Relaxed structures from a DFT study of one added water molecule (whole or as two hydroxyls) in amorphous Ga-Zn oxide (Ga:Zn = 5:1)

They can include metastable forms and reference structures, such as a clean host or a free molecule. Learned potentials proposed many of the starting structures, and made any amorphous part.

A periodic cell (Ga60H2O103Zn12), relaxed in r2SCAN:
177
Lattice="12.803 0 0 0 12.803 0 0 0 12.803" pbc="T T T"
O 0.39 2.088 0.061
O 2.345 8.151 0.101
O 7.652 9.266 0.071
Zn 11.81 10.624 0.063
Ga 2.362 9.953 0.209
Ga 9.534 3.127 0.287
O 10.105 1.41 0.411
Ga 3.896 7.227 0.359
O 5.348 0.215 0.561
O 7.559 6.319 0.579
O 9.038 11.751 0.617
Ga 2.123 2.157 0.761
O 11.002 4.231 0.779
O 10.464 9.28 0.832
O 12.605 7.244 0.863
Ga 7.163 12.49 0.962
O 5.515 4.198 1.053
Ga 5.831 2.129 1.154
Ga 7.021 7.932 1.212
O 11.939 12.24 1.247
O 2.277 0.335 1.351
O 1.059 10.491 1.437
O 3.834 10.51 1.359
Zn 1.129 5.913 1.541
O 8.319 3.6 1.599
O 5.2 8.005 1.605
Ga 3.98 12.355 1.575
Ga 7.062 4.975 1.713
Ga 8.729 10.135 1.66
O 3.079 6.112 1.81
Ga 10.195 12.687 1.778
O 7.301 1.286 2.036
Ga 11.42 8.097 1.954
O 4.321 2.199 2.188
O 1.89 3.331 2.169
Zn 3.792 4.148 2.208
Ga 0.752 12.341 2.204
O 7.013 11.168 2.258
Ga 10.938 5.009 2.48
O 8.121 8.597 2.576
O 10.296 6.778 2.732
Ga 4.424 9.285 2.746
O 12.702 5.271 2.908
O 9.865 11.046 2.867
Ga 8.647 2.353 3.005
Ga 1.216 9.576 3.082
O 9.963 1.006 3.207
O 0.09 1.092 3.169
O 7.33 5.811 3.272
O 2.754 8.602 3.296
O 4.601 12.559 3.305
O 12.476 8.655 3.376
O 10.123 3.793 3.532
Ga 3.39 6.626 3.609
Ga 1.228 2.491 3.667
O 1.19 11.342 3.795
Ga 4.352 1.476 3.886
O 4.344 4.975 3.882
Ga 9.013 7.576 3.855
Ga 6.198 11.615 3.873
O 4.861 7.614 4.287
O 5.179 10.094 4.251
Ga 11.358 0.855 4.466
O 2.796 2.181 4.609
Ga 6.332 6.501 4.586
Ga 9.742 10.632 4.622
Ga 0.311 5.197 4.681
O 1.947 6.113 4.718
O 8.186 2.649 4.784
O 10.139 8.813 4.883
O 5.427 2.5 4.97
O 0.452 3.415 5.072
O 6.51 0.04 5.202
O 7.842 7.397 5.239
Zn 11.938 8.034 5.242
Ga 9.771 3.52 5.318
O 7.982 10.674 5.26
O 10.78 11.965 5.368
Ga 1.396 12.205 5.387
Ga 4.72 4.152 5.489
O 0.03 0.62 5.685
O 11.955 6.098 5.746
Ga 4.535 9.014 5.734
O 3.007 0.056 5.85
O 10.903 2.144 5.758
Ga 6.959 1.801 5.893
O 5.777 5.556 6.077
O 0.89 8.419 6.138
Ga 2.054 6.978 6.324
Zn 7.816 8.981 6.283
Ga 3.019 1.967 6.534
O 3.263 10.244 6.469
Ga 12.605 2.372 6.628
O 9.626 4.804 6.558
Ga 7.311 11.83 6.645
O 3.724 7.588 6.704
O 3.548 3.777 6.846
O 0.629 11.243 6.811
Ga 11.74 12.079 6.948
O 5.973 8.599 6.991
O 8.053 0.653 7.119
Ga 1.623 9.755 7.169
Ga 3.946 12.047 7.197
O 6.644 3.07 7.308
Ga 11.26 5.343 7.421
O 5.613 11.331 7.382
O 1.453 1.82 7.511
Ga 5.522 6.744 7.494
O 4.394 1.192 7.587
O 12.244 3.775 7.814
Zn 8.071 4.43 7.757
O 1.714 6.077 7.859
O 7.865 10.41 7.911
O 12.022 0.643 8.247
O 7.201 6.137 8.226
O 11.91 6.959 8.345
H 3.776 8.454 8.303
O 10.842 11.046 8.303
Zn 3.174 4.804 8.459
Ga 5.498 2.316 8.551
O 9.475 8.262 8.553
Ga 6.001 9.931 8.596
O 2.818 11.948 8.727
Ga 1.228 0.359 8.782
Ga 8.389 1.268 8.831
O 9.079 2.944 8.788
O 4.44 6.292 8.944
Ga 0.797 7.236 8.917
O 1.255 9.086 8.888
O 4.029 9.172 8.935
Ga 9.392 10.091 8.896
O 10.162 5.366 9.118
Ga 7.946 7.418 9.236
Zn 0.419 3.189 9.412
O 6.671 1.252 9.533
Ga 11.301 12.343 9.646
Ga 10.58 7.092 9.674
O 6.592 8.521 9.697
H 4.039 8.792 9.829
O 0.349 11.818 9.78
O 9.476 0.198 9.855
O 4.525 3.23 9.86
O 2.052 4.142 9.935
Ga 10.104 3.774 10.036
O 1.458 1.57 10.152
O 5.53 10.877 10.248
Ga 1.159 10.309 10.297
Ga 3.885 11.697 10.275
Ga 3.097 2.231 10.566
Ga 5.116 6.527 10.615
O 1.142 6.875 10.695
O 9.152 10.286 10.713
O 4.196 0.614 10.802
O 11.752 3.356 10.78
O 8.826 7.072 10.822
O 6.241 5.159 11.038
O 11.278 7.88 11.143
Ga 6.007 0.83 11.218
Ga 2.05 5.34 11.286
O 2.693 10.727 11.317
Zn 6.306 9.47 11.446
O 9.031 3.906 11.539
Ga 9.116 12.022 11.46
O 11.115 12.078 11.524
Zn 8.021 5.539 11.657
O 4.982 7.966 11.736
Ga 5.073 3.94 11.849
O 0.36 9.665 11.823
O 3.789 5.654 11.857
Zn 9.506 8.675 11.877
O 7.371 12.593 11.88
Ga 0.144 7.815 11.974
O 6.159 2.429 12.151
O 3.303 2.878 12.316
Zn 11.865 0.805 12.489
Ga 12.412 3.717 12.484
O 0.954 4.914 12.659

A periodic cell (Ga60H2O103Zn12), relaxed in HSE06:
177
Lattice="12.803 0 0 0 12.803 0 0 0 12.803" pbc="T T T"
O 0.389 2.095 0.056
O 2.364 8.165 0.102
O 7.651 9.259 0.072
Zn 11.8 10.634 0.056
Ga 2.375 9.959 0.217
Ga 9.535 3.135 0.299
O 10.1 1.42 0.42
Ga 3.9 7.23 0.36
O 5.352 0.21 0.577
O 7.545 6.312 0.583
O 9.039 11.755 0.617
Ga 2.114 2.155 0.759
O 11.006 4.229 0.79
O 10.467 9.283 0.836
O 12.606 7.255 0.855
O 5.514 4.182 1.046
Ga 7.166 12.49 0.965
Ga 5.834 2.116 1.156
Ga 7.023 7.928 1.214
O 11.94 12.244 1.25
O 2.28 0.341 1.357
O 1.07 10.501 1.434
O 3.836 10.52 1.367
Zn 1.128 5.922 1.533
O 8.315 3.594 1.606
O 5.203 8.019 1.597
Ga 3.98 12.362 1.585
Ga 7.054 4.965 1.709
Ga 8.73 10.138 1.655
O 3.083 6.121 1.814
Ga 10.195 12.687 1.779
Ga 11.426 8.101 1.95
O 7.31 1.285 2.03
O 4.338 2.197 2.201
O 1.901 3.316 2.172
Zn 3.798 4.145 2.21
Ga 0.755 12.343 2.204
O 7.019 11.176 2.263
Ga 10.943 5.014 2.487
O 8.131 8.596 2.566
O 10.304 6.785 2.732
Ga 4.42 9.284 2.745
O 12.704 5.277 2.91
O 9.855 11.054 2.866
Ga 8.65 2.347 3.006
Ga 1.221 9.585 3.075
O 9.979 1.014 3.202
O 0.102 1.089 3.179
O 7.29 5.796 3.264
O 2.755 8.613 3.296
O 4.597 12.564 3.315
O 12.486 8.66 3.365
O 10.114 3.808 3.533
Ga 3.392 6.622 3.611
Ga 1.242 2.484 3.67
O 1.19 11.346 3.793
Ga 4.359 1.481 3.893
O 4.314 4.963 3.896
Ga 9.033 7.603 3.852
Ga 6.185 11.618 3.868
O 5.181 10.089 4.246
O 4.858 7.612 4.284
Ga 11.366 0.859 4.467
O 2.8 2.161 4.617
Ga 6.335 6.509 4.586
Ga 9.75 10.644 4.621
Ga 0.322 5.201 4.68
O 1.944 6.134 4.721
O 8.197 2.635 4.785
O 10.153 8.827 4.869
O 5.431 2.498 4.979
O 0.47 3.421 5.064
O 6.528 0.034 5.194
O 7.852 7.4 5.217
Zn 11.95 8.034 5.236
Ga 9.774 3.518 5.313
O 8.007 10.673 5.28
O 10.789 11.972 5.367
Ga 1.392 12.207 5.386
Ga 4.723 4.15 5.493
O 0.032 0.622 5.687
O 10.922 2.158 5.744
O 11.962 6.094 5.744
Ga 4.535 9.017 5.733
O 2.999 0.046 5.861
Ga 6.965 1.798 5.894
O 5.771 5.564 6.069
O 0.891 8.426 6.152
Ga 2.058 6.996 6.324
Zn 7.806 8.981 6.272
Ga 3.021 1.959 6.54
O 3.262 10.24 6.474
Ga 12.62 2.382 6.615
O 9.636 4.788 6.563
Ga 7.312 11.83 6.645
O 3.729 7.592 6.701
O 3.556 3.767 6.848
O 0.624 11.241 6.801
Ga 11.742 12.081 6.949
O 5.974 8.596 6.981
O 8.042 0.652 7.126
Ga 1.621 9.764 7.175
Ga 3.941 12.043 7.202
O 6.648 3.059 7.314
Ga 11.267 5.338 7.42
O 5.61 11.331 7.375
O 1.452 1.811 7.505
Ga 5.525 6.746 7.492
O 4.393 1.187 7.587
O 12.258 3.776 7.805
Zn 8.076 4.428 7.763
O 1.714 6.104 7.858
O 7.859 10.423 7.92
O 7.201 6.143 8.222
O 12.023 0.632 8.252
O 11.906 6.955 8.348
H 3.79 8.454 8.281
O 10.834 11.049 8.299
Zn 3.154 4.813 8.446
Ga 5.497 2.307 8.55
O 9.469 8.268 8.556
Ga 6.004 9.945 8.595
O 2.818 11.953 8.731
Ga 1.221 0.359 8.783
Ga 8.386 1.268 8.834
O 9.07 2.943 8.815
O 4.448 6.282 8.938
Ga 0.789 7.248 8.917
O 1.252 9.094 8.891
O 4.034 9.161 8.923
Ga 9.386 10.096 8.894
O 10.173 5.359 9.119
Ga 7.938 7.426 9.229
Zn 0.42 3.194 9.417
O 6.669 1.249 9.535
Ga 11.295 12.337 9.642
Ga 10.568 7.089 9.663
O 6.603 8.541 9.683
H 4.054 8.769 9.806
O 0.346 11.815 9.777
O 9.47 0.193 9.852
O 4.526 3.204 9.869
O 2.048 4.157 9.931
Ga 10.101 3.78 10.049
O 1.469 1.574 10.141
O 5.512 10.868 10.248
Ga 1.149 10.309 10.304
Ga 3.874 11.689 10.279
Ga 3.107 2.208 10.573
Ga 5.088 6.491 10.621
O 1.124 6.881 10.695
O 9.163 10.291 10.71
O 4.201 0.597 10.815
O 11.75 3.365 10.785
O 8.81 7.066 10.808
O 6.222 5.139 11.046
O 11.254 7.863 11.14
Ga 6.012 0.823 11.216
Ga 2.037 5.348 11.281
O 2.678 10.732 11.323
Zn 6.295 9.45 11.44
Ga 9.113 12.021 11.456
O 11.111 12.091 11.519
O 9.041 3.919 11.555
Zn 8.003 5.541 11.656
O 4.992 7.936 11.729
O 0.339 9.659 11.814
Ga 5.067 3.915 11.854
O 3.77 5.652 11.86
Zn 9.494 8.672 11.871
O 7.368 12.585 11.884
Ga 0.114 7.817 11.962
O 6.155 2.411 12.156
O 3.302 2.864 12.316
Zn 11.852 0.814 12.503
Ga 12.409 3.722 12.487
O 0.949 4.915 12.655

A periodic cell (Ga60H2O103Zn12), relaxed in r2SCAN:
177
Lattice="12.803 0 0 0 12.803 0 0 0 12.803" pbc="T T T"
O 0.369 2.073 0.134
O 7.982 8.909 0.218
Ga 2.608 9.941 0.225
Zn 11.932 10.598 0.155
Ga 9.456 3.045 0.299
O 10.034 1.328 0.383
Ga 4.105 7.125 0.377
Ga 6.604 11.56 0.412
O 7.899 6.127 0.504
O 9.057 11.553 0.548
O 5.264 0.083 0.589
Ga 2.129 2.191 0.723
O 10.925 4.174 0.774
O 5.396 4.648 0.982
O 0.105 7.32 0.996
O 10.652 9.254 0.967
Ga 6.061 1.68 1.271
O 1.111 10.462 1.308
O 11.881 12.225 1.333
O 2.258 0.395 1.375
Ga 7.243 7.609 1.467
O 8.144 3.341 1.589
Ga 7.101 4.868 1.578
Zn 1.247 5.81 1.584
O 5.387 8.03 1.575
O 3.805 10.52 1.565
Ga 8.828 10.004 1.667
Ga 3.876 12.341 1.661
O 3.147 6.165 1.843
Ga 10.034 12.642 1.757
Ga 11.624 8.09 2.04
O 4.577 2.338 2.139
O 2.025 3.357 2.15
O 6.881 10.921 2.112
Zn 3.91 4.23 2.238
Ga 0.72 12.389 2.192
O 7.28 1.002 2.432
Ga 10.989 4.992 2.461
O 8.255 8.566 2.744
O 10.466 6.777 2.767
Ga 4.66 9.247 2.801
O 12.761 5.166 2.911
O 7.179 6.053 2.95
O 9.705 11.091 2.931
Ga 1.373 9.602 2.987
Ga 8.553 2.19 3.088
O 10.034 1.041 3.175
O 0.133 1.155 3.174
O 2.893 8.627 3.309
O 4.583 12.661 3.327
O 10.035 3.89 3.494
O 12.665 8.682 3.451
Ga 1.291 2.54 3.635
Ga 3.454 6.731 3.639
Ga 6.237 11.781 3.647
O 1.264 11.374 3.709
Ga 4.423 1.608 3.814
O 4.415 5.066 3.937
Ga 9.247 7.588 3.937
O 5.019 7.711 4.246
O 5.291 10.218 4.269
Ga 11.4 0.878 4.442
Ga 6.413 6.526 4.517
O 2.857 2.203 4.566
Ga 0.355 5.243 4.7
O 1.973 6.178 4.718
Ga 9.824 10.61 4.672
O 8.218 2.703 4.83
O 10.332 8.807 4.905
O 5.503 2.522 4.966
O 6.805 12.802 5.047
O 0.54 3.456 5.065
O 8.036 7.162 5.233
Ga 9.814 3.565 5.267
Zn 12.107 8.072 5.301
O 10.839 11.999 5.338
Ga 1.402 12.194 5.341
Ga 4.806 4.18 5.498
O 8.258 10.457 5.615
O 0.071 0.641 5.685
O 10.957 2.202 5.732
O 2.993 0.049 5.838
O 11.967 6.088 5.795
Ga 4.714 9.172 5.785
Ga 7.007 1.775 5.877
O 5.97 5.546 6.063
O 0.948 8.356 6.316
Ga 2.176 6.965 6.37
Zn 8.092 8.692 6.412
Ga 3.081 1.94 6.491
O 3.878 7.547 6.531
Ga 12.707 2.411 6.558
O 9.588 4.786 6.581
O 3.321 10.22 6.568
Ga 7.388 11.792 6.565
O 0.612 11.167 6.702
O 3.581 3.771 6.777
Ga 11.765 12.056 6.941
O 6.099 8.644 7.039
O 8.055 0.667 7.081
O 5.64 11.235 7.06
Ga 4.003 12.045 7.148
Zn 7.734 4.782 7.22
Ga 1.676 9.775 7.234
O 6.72 3.104 7.269
O 4.558 1.153 7.432
Ga 11.244 5.327 7.441
O 1.509 1.876 7.501
Ga 5.414 6.846 7.473
O 12.192 3.721 7.804
O 1.694 6.048 7.858
H 10.155 2.42 8.027
O 9.138 8.483 8.105
O 12.031 0.62 8.255
O 7.051 6.222 8.292
O 7.811 11.024 8.325
O 10.861 11.024 8.27
Ga 5.535 2.35 8.467
Zn 3.161 4.692 8.454
O 11.8 6.95 8.513
Ga 6.154 10.138 8.569
O 2.752 12.061 8.601
Ga 1.186 0.376 8.733
O 9.492 2.5 8.732
Ga 8.363 0.959 8.844
O 4.356 6.252 8.888
Ga 0.788 7.25 8.889
O 1.395 9.06 8.941
Ga 9.339 10.175 8.872
O 10.181 5.146 9.138
Ga 7.896 7.569 9.123
Zn 0.372 3.12 9.407
O 6.752 1.436 9.572
O 4.367 3.22 9.559
O 6.635 8.731 9.705
O 0.375 11.734 9.688
Ga 11.355 12.252 9.672
O 5.143 10.976 9.823
O 9.503 0.048 9.916
O 1.964 4.089 9.934
Ga 10.605 6.725 9.946
Ga 10.118 3.604 10.091
O 1.437 1.513 10.163
Ga 3.657 11.866 10.219
Ga 1.118 10.248 10.361
Ga 3.063 2.29 10.482
Ga 5.052 6.176 10.541
O 8.821 7.017 10.606
O 1.073 6.824 10.675
O 9.354 10.12 10.73
O 4.221 0.709 10.773
O 11.76 3.254 10.824
O 6.184 4.785 10.94
Ga 6.041 0.898 11.197
Ga 1.982 5.308 11.265
H 5.454 10.71 11.281
O 2.573 10.874 11.376
O 8.962 3.758 11.489
Zn 7.904 5.462 11.492
O 11.192 7.349 11.523
Ga 9.174 11.866 11.501
O 11.213 12.041 11.548
Zn 6.587 8.862 11.629
O 0.126 9.503 11.671
O 7.329 12.479 11.74
O 3.706 5.544 11.807
O 5.426 7.372 11.847
Ga 0.15 7.702 12.03
Zn 9.657 8.547 11.991
Ga 5.029 3.883 12.128
O 5.578 10.38 12.231
O 3.31 2.868 12.266
O 6.169 2.36 12.353
Zn 11.845 0.77 12.55
Ga 12.375 3.681 12.522
O 0.897 4.899 12.669
O 2.665 8.183 12.725

A periodic cell (Ga60H2O103Zn12), relaxed in HSE06:
177
Lattice="12.803 0 0 0 12.803 0 0 0 12.803" pbc="T T T"
O 0.381 2.072 0.128
Zn 11.915 10.607 0.146
O 7.971 8.918 0.212
Ga 2.598 9.95 0.227
Ga 9.471 3.061 0.312
O 10.041 1.345 0.395
Ga 4.092 7.138 0.383
Ga 6.589 11.566 0.415
O 7.869 6.14 0.5
O 9.08 11.559 0.541
O 5.255 0.08 0.603
Ga 2.134 2.183 0.727
O 10.944 4.176 0.785
O 5.402 4.611 1
O 0.081 7.318 0.976
O 10.649 9.254 0.963
Ga 6.043 1.679 1.271
O 1.115 10.468 1.319
O 11.887 12.231 1.329
O 2.258 0.39 1.385
Ga 7.233 7.622 1.464
O 8.177 3.379 1.603
Ga 7.102 4.877 1.583
Zn 1.24 5.829 1.576
O 5.379 8.039 1.576
O 3.803 10.521 1.564
Ga 8.831 10.015 1.658
Ga 3.872 12.34 1.676
O 3.147 6.169 1.847
Ga 10.042 12.647 1.756
Ga 11.617 8.089 2.032
O 4.559 2.317 2.145
O 6.897 10.947 2.111
O 2.023 3.338 2.157
Zn 3.904 4.22 2.246
Ga 0.72 12.382 2.196
O 7.281 1.042 2.419
Ga 10.998 4.997 2.471
O 8.261 8.572 2.725
O 10.462 6.78 2.763
Ga 4.632 9.237 2.804
O 12.766 5.185 2.919
O 7.158 6.069 2.944
O 9.712 11.093 2.925
Ga 1.365 9.603 2.991
Ga 8.561 2.2 3.081
O 10.038 1.042 3.174
O 0.139 1.14 3.189
O 2.879 8.624 3.308
O 4.586 12.654 3.336
O 12.662 8.675 3.438
O 10.055 3.897 3.508
Ga 1.3 2.521 3.641
Ga 3.451 6.719 3.643
O 1.256 11.37 3.715
Ga 6.226 11.76 3.656
Ga 4.43 1.6 3.821
O 4.394 5.051 3.944
Ga 9.246 7.605 3.925
O 5.004 7.7 4.245
O 5.284 10.2 4.266
Ga 11.399 0.875 4.446
Ga 6.412 6.538 4.517
O 2.861 2.178 4.573
Ga 0.369 5.236 4.703
O 1.975 6.182 4.731
Ga 9.826 10.616 4.665
O 8.231 2.695 4.828
O 10.333 8.814 4.891
O 5.51 2.52 4.962
O 6.808 12.794 5.039
O 0.551 3.45 5.059
O 8.034 7.178 5.216
Ga 9.822 3.557 5.27
Zn 12.108 8.063 5.293
O 10.843 11.998 5.34
Ga 1.396 12.191 5.343
Ga 4.809 4.173 5.497
O 8.265 10.465 5.61
O 0.068 0.634 5.69
O 10.97 2.202 5.728
O 2.986 0.033 5.846
O 11.979 6.076 5.796
Ga 4.708 9.169 5.795
Ga 7.015 1.771 5.866
O 5.967 5.547 6.051
O 0.95 8.358 6.317
Ga 2.179 6.974 6.375
Zn 8.095 8.699 6.409
Ga 3.083 1.929 6.495
O 3.883 7.546 6.535
Ga 12.717 2.408 6.552
O 9.597 4.773 6.585
O 3.32 10.209 6.585
Ga 7.382 11.789 6.56
O 0.61 11.163 6.701
O 3.591 3.757 6.776
Ga 11.768 12.055 6.941
O 6.097 8.643 7.037
O 8.041 0.663 7.082
O 5.636 11.231 7.056
Zn 7.734 4.777 7.218
Ga 1.669 9.773 7.236
Ga 3.997 12.037 7.153
O 6.723 3.095 7.264
O 4.557 1.143 7.426
Ga 11.254 5.316 7.439
O 1.509 1.862 7.493
Ga 5.418 6.844 7.471
O 12.207 3.716 7.798
O 1.705 6.067 7.866
H 10.166 2.422 8.048
O 9.133 8.49 8.108
O 12.033 0.609 8.259
O 7.059 6.232 8.272
O 7.807 11.013 8.31
O 10.86 11.025 8.268
Ga 5.535 2.338 8.456
Zn 3.167 4.688 8.452
O 11.802 6.943 8.508
Ga 6.154 10.138 8.566
O 2.754 12.066 8.61
Ga 1.187 0.375 8.736
Ga 8.363 0.963 8.838
O 9.507 2.492 8.752
O 4.374 6.242 8.889
Ga 0.783 7.251 8.893
O 1.383 9.061 8.942
Ga 9.336 10.183 8.868
O 10.207 5.135 9.144
Ga 7.89 7.574 9.115
Zn 0.38 3.124 9.413
O 4.366 3.203 9.545
O 6.755 1.436 9.568
O 6.636 8.734 9.702
O 0.376 11.733 9.687
Ga 11.353 12.246 9.665
O 5.137 10.971 9.812
O 9.491 0.032 9.902
O 1.971 4.098 9.938
Ga 10.599 6.728 9.929
Ga 10.128 3.604 10.105
O 1.452 1.519 10.152
Ga 3.661 11.864 10.221
Ga 1.119 10.252 10.36
Ga 3.075 2.284 10.485
Ga 5.033 6.169 10.554
O 8.817 7.005 10.585
O 1.063 6.827 10.679
O 9.352 10.13 10.722
O 4.233 0.702 10.776
O 11.768 3.259 10.835
O 6.169 4.79 10.958
Ga 6.05 0.903 11.193
Ga 1.978 5.313 11.267
H 5.458 10.719 11.274
O 2.575 10.871 11.372
O 8.979 3.769 11.501
Zn 7.903 5.459 11.493
O 11.182 7.378 11.491
Ga 9.172 11.868 11.496
O 11.207 12.055 11.536
Zn 6.563 8.862 11.628
O 0.138 9.514 11.679
O 3.697 5.544 11.817
O 5.4 7.377 11.845
O 7.329 12.485 11.754
Ga 0.129 7.713 12.018
Zn 9.643 8.556 11.98
Ga 5.029 3.879 12.143
O 5.577 10.395 12.219
O 3.315 2.859 12.267
O 6.163 2.353 12.356
Ga 12.386 3.678 12.53
Zn 11.838 0.778 12.557
O 0.902 4.897 12.669
O 2.662 8.195 12.738
